DFT results

* ordered YSc0.5In0.5N2 (110) surface (Pmm2, #25), 8.4-Å-thick slab: vdW-DF3-opt2 (remark: doubtful: it includes the strain energy of another functional's geometry) surface energy 2.27 J/m2
* SiO2 (Ibam, #72), Ir dopant on a Si site (IrSi) (site 1 of 2), Ir doping level: 16.7%: LDA net spin moment of the cell 1 μB, largest spin moment on one atom 0.605 μB
* KLiPdCl6 (P312), (11-20) surface, 6.3 Å film: HISS theoretical band gap 3.63 eV
* Au4ScCa, (110) surface slab, thickness: approx. 10 Å: PBEsol lattice constant a 5.065 Å, lattice constant b 8.921 Å, mean distance to the nearest neighbour 2.846 Å, height between the outermost atoms 8.277 Å
* ZnLa8, (110) surface slab, slab thickness ca. 8 Å, Miller indices {100} in the underlying cubic lattice, Sm substitution at the outermost La positions: PBEsol magnetic moment 4.33 μB/atom
* GaCoRuV (F-43m, #216): PBEsol+DMFT largest lasting moment of a d shell in the paramagnet 0.611 μB, largest instantaneous moment of a d shell 1.800 μB, mass enhancement of the quasiparticles 1.745
* TiAl3, (111) film, about 9 Å thick, with Rh for the outermost Al: LDA (VWN) theoretical band gap 0.00 eV
* Ni7Pd3 (100) surface (C2/m, #12), 12.7-Å-thick slab: HSE03 magnetic moment 0.73 μB/atom
* ordered CoSbTe0.5S0.5 (P2_1, #4): r2SCAN energy of mixing from CoSbS and CoSbTe in the P21/c structure 65.40 meV/atom
* ordered Cd0.6Zn0.4Se0.4Te0.6 (100) surface (Imm2, #44), 6.5-Å-thick slab: HSE06 ionization potential 5.68 eV
* ordered PbS0.6Se0.4 (110) surface (C2/m, #12), 8.0-Å-thick slab: HSE06 ionization potential 4.96 eV
* RuTi2B2 (P4/mbm, #127), neutral Ru antisite on the Ti site (RuTi), 30-atom supercell: AM05 density of states within about 0.4 eV of the Fermi level 0.430 states/eV per atom
* MnBaP2S8 (P-3, #147), Si dopant on a P site (SiP), substituted fraction x = 1/6: HSE06 theoretical gap between filled and empty levels 0.000 eV, net spin moment of the cell 8 μB, largest spin moment on one atom 3.600 μB
* AlCuZr (10-10) surface (P-62m, #189), 11.3-Å-thick slab: PBEsol density of states within about 0.2 eV of the Fermi level 0.804 states/eV per atom
* NbTiHf2N4 (11-20) surface (R3m, #160), 6.2-Å-thick slab: r2SCAN+D3(BJ) density of states within about 0.2 eV of the Fermi level 0.396 states/eV per atom
* CaBaSi (100) surface (Pnma, #62), 8.4-Å-thick slab: HISS+SOC work function 3.68 eV